DFT results

## Si₀.₅Ge₀.₅(100)-2×1 with 1 ML of H (one on every dimer atom), C atom (in C12H15Ru; bonded to 2 H and 2 C; one of 2 alike) of reacted (benzene)(1,3-cyclohexadiene)ruthenium (turned into C12H15Ru (with H from the slab, on Si)), coverage = 0.82/nm2
HSE06 ΔSCF on r2SCAN+rVV10 geometries results
remark: its lab check passed, but had no case like this; one random arrangement of the alloy; other products may be lower
core-level C 1s binding energy (from the vacuum level of the adsorbate-free surface, calibrated to one measured line): 289.71 eV

## gaseous Mo(NH2)2, name: diamidomolybdenum
ωB97M-V without VV10//ωB97X-D3(BJ) results
remark: not checked against measurements
mean static electronic polarizability: 10.8 Å³

## Ga(OH)₂(H₂O)–AsH₂ + H₃O⁺(aq) (Ga–As acid hydrolysis, GaAs cluster model), 1 M etchant, +3 explicit H2O, hydrolytic cleavage
DLPNO-CCSD(T)/CBS//B3LYP-D4 plus ωB97M-V/SMD solvation results
remark: this method missed its lab check; in ωB97M-V/SMD it lies below a neighboring minimum, so is no barrier from that side; includes the metal's uptake of water; the metal may hold too few waters
Gibbs energy of the second transition state relative to the separated reactants (Ga-As breaks, 25 °C): 17.6 kJ/mol

## a shorted capacitor of polar (Pca21) Hf0.5Zr0.5O2 (001) between RuAl(110) electrodes, 6 cation planes thick, ordered alloy, CsCl-type RuAl strained to fit the film, abrupt single-domain model, polarization counted from cubic fluorite
RPBE on r2SCAN+rVV10 geometries results
remark: the same calculation in HSE06 missed its lab check; the film is so thin that its interfaces distort its middle
electron barrier (interface that the polarization points away from): 1.43 eV
electron barrier (interface that the polarization points toward): 1.35 eV
hole barrier (interface that the polarization points away from): 2.72 eV
hole barrier (interface that the polarization points toward): 2.79 eV

## the aqueous cleavage of the Ge-Si bond of Ge(SiH3)(OH)2-SiH3 (a cluster model of SiGe) by OH⁻ with N(CH3)4⁺, 3 further explicit waters, etchant at 1 mol/L, its parts already together, associative path
r2SCAN-D4/SMD//B3LYP-D4 results
remark: this method missed its lab check
Gibbs energy of the product complex relative to the separated reactants (25 °C): -23.3 kJ/mol

## dipalladium silicide (0001) [#189], outer planes as cut: Pd3Si/Pd3Si2/Pd3Si/Pd3Si2 at depths of 0.0/1.7/3.5/5.2 Å
r2SCAN+rVV10//rev-vdW-DF2 results
remark: not checked against measurements
work function: 4.68 eV
experiment: Pd2Si (P-62m): work function = 5.1 eV

## aqueous conversion of [Ga(C2H2O2S)(H2O)4]⁺ (octahedral, singlet, ligand bound by 1 carboxyl O and 1 thiol S) to [Ga(C2H3O2S)(OH)(H2O)2]⁺ (trigonal bipyramidal, singlet, ligand bound by 1 carboxyl O and 1 thiol S, protonated at carboxyl O), balanced by liquid water; ligand, in any protonation state: thioglycolate
r2SCAN-D4/SMD//B3LYP-D4 with no outer waters results
remark: not checked against measurements
standard Gibbs energy change at 25 °C: 11.9 kJ/mol

## magnesia, Niᵢ
r2SCAN with HSE06 band edges results
remark: a lower state may be missing; a further charge may be stable; the carriers may be the host's own; a charge may not be stable
highest stable charge: 3 e

## the gas-phase reaction Li(nacnac) → Li + nacnac, nacnac: N,N'-dimethyl-2,4-pentanediiminato
ωB97M(2)//PBE0-D3(BJ) results
remark: not checked against measurements
bond dissociation enthalpy at 298 K: 394.4 kJ/mol

## Cu(111) (clean surface), surface Cu atom (bonded to 9 Cu, and to Sb of the adsorbate; level with the adsorbate-free surface's top heavy atom; one of 3 alike) beside reacted SbCl3 (split into Sb (on Cu) and 3 × Cl (on Cu)), coverage = 1.14/nm2
r2SCAN+rVV10 results
remark: other products may be lower
shortest bond length Cu-Cu: 2.44 Å
longest bond length Cu-Cu: 2.62 Å
bond length Cu-Sb (to the adsorbate): 2.51 Å

## gaseous Mo(EtCp)2H⁺, triplet, cation of: bis(ethylcyclopentadienyl)hydridomolybdenum
ωB97M-V//ωB97X-D3(BJ) results
remark: a ground state's spin is unsure
electronic energy of the singlet relative to the triplet: 0.02 eV

## InGaZnO₄ (amorphous, low density, 4.75 g/cm³), Zn atom (bonded to 4 O; 2.66 Å from the defect) at interstitial H (charge +1; as a hydroxyl; nearest metals Ga at 2.4 Å, Ga at 2.6 Å, Zn at 2.7 Å, Zn at 2.9 Å and In at 3.2 Å)
HSE06 on r2SCAN geometries results
remark: such values missed their lab check; a learned potential made the glass
quadrupole coupling C_Q of ⁶⁷Zn: 31.8 MHz

## polar orthorhombic (Pca21) ZrO2 with Ba on 6.25% of the cation sites and compensating vacancies on 3.12% of the O sites, stress-free, one quasi-random Zr30Ba2O62 cell
PBEsol results
mean static permittivity (at fixed strain): 27.4
static permittivity along the long axis a (at fixed strain): 24.3
static permittivity along b (at fixed strain): 27.7
static permittivity along the polar axis c (at fixed strain): 30.3

## cobalt monosilicide [#198], Si_Co–Co_i defect pair, lowest-energy configuration found
RPBE + dilute-defect thermodynamics results
remark: not checked against measurements
effective (Arrhenius) formation energy at 300 °C (stoichiometric crystal): 5.82 eV
effective (Arrhenius) formation energy at 300 °C (0.2 at.% excess Co): 6.39 eV
effective (Arrhenius) formation energy at 300 °C (0.2 at.% excess Si): 4.68 eV

## gas-phase reaction TaCl(OH)4 → Ta(OH)4 + Cl
a collision-limit estimate on PBE0-D3(BJ) results
remark: not checked against measurements
log10 of an upper bound on the high-pressure rate constant in s⁻¹ (200 °C): -30.0
log10 of an upper bound on the high-pressure rate constant in s⁻¹ (300 °C): -21.6
log10 of an upper bound on the high-pressure rate constant in s⁻¹ (400 °C): -15.8

## O atom transfer from adsorbed CH₃C(CH)O to the Si-terminated CoSi₂(111) surface, leaving CH₃CCH*
rev-vdW-DF2 results
C-O distance in the transition state (breaking bond): 1.92 Å
magnitude of the transition state's imaginary frequency (rigid slab): 335 cm-1
net Bader charge on the adsorbate in the transition state: -2.00 e
zero-point correction to the forward barrier: -0.06 eV

## bare Pnma-NiSi(010) (shortest cell edge along b), surface Ni atom (bonded to 5 Si; 0.1 Å below the surface's top heavy atom; one of 4 alike)
RPBE ΔSCF on r2SCAN+rVV10 geometries results
remark: its lab check passed, but had no case like this; the thin slab distorts; the surface is metastable, as it has a lower form; its calibration, in a metal, may not carry over
core-level Ni 2p3/2 binding energy (from the Fermi level, calibrated to one measured line): 852.80 eV

## baddeleyite-type hafnium dioxide, nearest-neighbor V_O–Nb_Hf pair, O site, CN = 4 (Hf), d_avg = 2.20 Å, M = 0 μB (q = +1), 1 μB (q = 0)
HISS results
remark: such values missed their lab check
emission width at 0 K (electron capture at charge +1): 0.51 eV

## amorphous multicomponent oxide with In, Ga and Zn cations in a mole ratio of 3:1:2, O atom (of a hydroxyl; neighbours Ga at 1.92 Å (which has 5 O), Zn at 1.94 Å (5 O); H at 0.988 Å; 0.99 Å from the defect) at an O vacancy holding two H (charge +2; as one H on metal and a hydroxyl; the missing O was bonded to 2 In and 1 Ga; nearest metals In at 2.1 Å, In at 2.4 Å, Ga at 2.4 Å, Ga at 3.2 Å and Zn at 3.5 Å)
r2SCAN results
remark: not checked against measurements; a learned potential made the glass; without the cell's charged background, about 0.2 eV higher per unit of positive charge; with the core hole its sign may differ
initial-state O 1s binding-energy shift (relative to its element's mean in the defect-free film): 0.49 eV
initial-state O 1s binding-energy shift (relative to the same atom without the defect): 0.78 eV

## CH₂CH(ads) on C-precovered Ir(111) with an C areal density of 3.9 × 10^14 cm⁻², in-plane cell area 1.03 nm²
optB88-vdW//rev-vdW-DF2 results
remark: the same calculation in rev-vdW-DF2 missed its lab check on clean surfaces; an adsorbed state may be short-lived; the search may have missed a lower arrangement of the layer
change in adsorption energy from the clean surface (positive if weaker): 0.37 eV

## bare TiN(100), reaction [C2H6N]* + Ru(chd)(CO)3 → [C2H6N]Ru(chd)(CO)2* + CO (Ru(chd)(CO)3 = tricarbonyl(1,3-cyclohexadiene)ruthenium) at a full inhibitor layer of bis(dimethylamino)dimethylsilane (bound by SiMe2(NMe2)2 → SiC4H12N* + C2H6N*; 1.1 per nm²), less one molecule per cell,, 1.78 nm² cell, gas at 10 Pa
transition-state theory on r2SCAN+rVV10 results
remark: not checked against measurements; from a constrained structure, not a true saddle; with estimated vibrations
log10 of the net rate per site in s⁻¹, ignoring competing reactions (150 °C): -14.5
log10 of the net rate per site in s⁻¹, ignoring competing reactions (250 °C): -12.2
log10 of the net rate per site in s⁻¹, ignoring competing reactions (350 °C): -10.5

## isolated neutral Na–Cd diatomic system, collision: head-on, energy: CM frame, electronic state: lowest found
scalar-relativistic Hartree-Fock results
remark: not checked against measurements
distance of closest approach (at 1 eV): 2.419 Å
distance of closest approach (at 3 eV): 2.004 Å
distance of closest approach (at 10 eV): 1.584 Å
distance of closest approach (at 30 eV): 1.278 Å
distance of closest approach (at 100 eV): 0.995 Å
distance of closest approach (at 300 eV): 0.737 Å

## electron-induced dipolar dissociation of gaseous FeOCl into O⁻ and FeCl⁺
PBE0-D3(BJ)//ωB97X-D3(BJ) results
remark: not checked against measurements; a ground state's spin is unsure
thermochemical threshold energy at 0 K: 11.04 eV

## atomic Mo adsorbed on Mo/Si-terminated tetragonal MoSi2(110)
r2SCAN+rVV10//rev-vdW-DF2 results
remark: the same calculation in rev-vdW-DF2 missed its lab check
formation energy (against Mo(s)): 2.04 eV

## gas-phase dissociative ionization e⁻ + AlCl3(NCMe) → AlCl2(NCMe)⁺ + Cl + 2 e⁻, NCMe: acetonitrile
ωB97M-V//ωB97X-D3(BJ) results
remark: not checked against measurements
thermochemical threshold energy at 0 K: 10.98 eV

## amorphous multicomponent oxide with In, Ga and Zn cations in a mole ratio of 2:1:1, O atom (bonded to 1 In, 1 Ga and 1 Zn; to 1 In, 2 Ga and 1 Zn without the defect; 3.22 Å from the defect) at interstitial H (charge +1; as a hydroxyl; nearest metals Zn at 2.4 Å, Ga at 2.5 Å, In at 2.7 Å, Zn at 2.8 Å and Ga at 3.1 Å)
r2SCAN results
remark: such values missed their lab check; a learned potential made the glass
quadrupole coupling C_Q of ¹⁷O: 3.41 MHz
field-gradient asymmetry η: 0.79

## non-crystalline TiO₂ with 4.1 surface OH groups per square nanometer, reaction O-H* + MoO2Cl2 → O-MoO2Cl* + HCl at a full inhibitor layer of bis(dimethylamino)dimethylsilane (bound by SiMe2(NMe2)2 + H* → SiC4H12N* + C2H7N; 2.0 per nm²), A = 1.46 nm² per cell
r2SCAN+rVV10 results
remark: one patch of a glass that a learned potential made
reacting H-Cl distance at the transition state: 1.43 Å
reacting Mo-O distance at the transition state: 1.88 Å
reacting O-H distance at the transition state: 1.35 Å
reacting Mo-Cl distance at the transition state: 2.90 Å

## isolated neutral Ar–Rb diatomic system, lowest electronic state found, relative to the separated-atom limit
scalar-relativistic Hartree-Fock results
remark: not checked against measurements
interaction energy (1.8 Å apart): 12.12 eV
interaction energy (2 Å apart): 6.476 eV
interaction energy (2.2 Å apart): 3.420 eV
interaction energy (2.4 Å apart): 1.806 eV
interaction energy (2.6 Å apart): 0.969 eV
interaction energy (2.8 Å apart): 0.542 eV

## potassium hexaboride [#221], at the r2SCAN equilibrium geometry
LAK results
product ρλ of resistivity and mean free path (constant mean free path): 17.6 ×10⁻¹⁶ Ω m²

## silicon vacancy near the interface between SiO₂ and Si(001) in model 3, in Si, d = 3.3 Å from interface 2, site CN = 4 (Si), EF − EV(Si) = 0, referenced to Si
HISS results
remark: one site in one model; the defect moves or rebonds away from this site; not checked against measurements
formation energy (charge +2): 2.69 eV

## hafnon (hafnium orthosilicate), nearest-neighbor V_Si–V_O pair, charge -1, spin 1/2, about C1 symmetry, nucleus: O with 1 Si at 1.62 Å and 2 Hf at 2.25 to 2.27 Å, 2.22 Å from the atom with the most spin
DD-PBE0 on HSE06 geometries results
remark: this charge is never the stable one
isotropic ¹⁷O hyperfine coupling a: -79.0 MHz
axial ¹⁷O hyperfine coupling b (A∥ = a + 2b): -13.5 MHz
quadrupole coupling eQVzz/h of ¹⁷O: -3.92 MHz
net spin on the atom (in its Voronoi cell): 0.081 electrons

## (Zn, Hf)-codoped w-AlN with Zn on 16.7% and Hf on 16.7% of cation sites, zero pressure, one Al₃₂Zn₈Hf₈N₄₈ SQS
r2SCAN results
remark: the same calculation in r2SCAN+rVV10 missed its lab check
optical permittivity perpendicular to c: 5.03
optical permittivity along c: 5.26